Computed values

| crystal | symmetry | theory | remark | net magnetic moment μ [μ_B/atom] |
|---|---|---|---|---|
| Ta₁₃C₁₂Sb | No. 166 | r2SCAN | - | 0.00 |
| TmPt | No. 194 | r2SCAN | 4f moments left out | 0.00 |
| olivine-type Mg₂GeSe₄ | - | r2SCAN | - | 0.00 |
| TaSe | No. 166 | r²SCAN+D4 | - | 0.00 |
| Mo₂O₄(AsO₄)F | No. 113 | HSE06+D3 | - | 0.00 |
| Tl2InCr2HfSe8 | C2/m | r2SCAN | - | 0.00 |
| RuVO₂F₆ | No. 1 | r²SCAN+rVV10 | - | 0.00 |
| Heusler ScPd₂Al | No. 225 | r2SCAN | - | 0.00 |
| Li₂Ta₃N₄ | No. 194 | r2SCAN | - | 0.00 |
| NdAlO3 | R-3c | r²SCAN+U | 4f moments left out | 0.00 |
| Mg₇MoInSn₇Sb₁₆ | No. 1 | r²SCAN+rVV10 | - | 0.09 |
| Rb4V2O7 | P-3m1 | r2SCAN | - | 0.00 |
| LiNi₂AlO₆ | No. 12 | r²SCAN+U+rVV10 | - | 0.00 |
| NiPtO3 | P21/c | r²SCAN+U | - | 0.00 |
| Hg₄Zr₁₁N₁₀ | No. 164 | PBEsol | - | 0.00 |
| Ba₇CuBi₂ | No. 36 | r²SCAN+rVV10 | the magnetic order is undecided | 0.08 |
| CoBe₂Al₄ | No. 63 | r2SCAN | - | 0.00 |
| Cu₃HfTa₃O₁₁ | No. 167 | r²SCAN+U | - | 0.00 |
| Ti2Nb2Re2HgBi | Pmma | r2SCAN | - | 0.00 |
| Bi₂₄Cu₇FeO₄₈ | No. 5 | r²SCAN+U | - | 0.06 |
| RbKNaTlF₆ | No. 4 | HSEsol | - | 0.00 |
| Mn6Ge2B | Fm-3m | r2SCAN | - | 0.00 |
| LiYMgBN3 | P3m1 | r2SCAN | - | 0.00 |
| BaAu₂GeSe₄ | No. 23 | r²SCAN+rVV10 | - | 0.00 |
| Li₆Hf₂TiN₆ | No. 157 | r2SCAN | - | 0.00 |
| La₁₃Nd₆O₂₈ | No. 164 | r2SCAN | 4f moments left out | 0.00 |
| selenium dioxide | No. 135 | r²SCAN+rVV10 | - | 0.00 |
| BIG (bismuth iron garnet) | - | r2SCAN | - | 0.25 |
| Sc2Ta3C5 | C2/m | r2SCAN | - | 0.00 |
| In₂GeI₈ | No. 12 | r²SCAN+rVV10 | - | 0.00 |
| Sn₂GeO₆ | No. 60 | HSE06 | - | 0.00 |
| ScIn2Se4 | R-3m | rev-vdW-DF2 | - | 0.00 |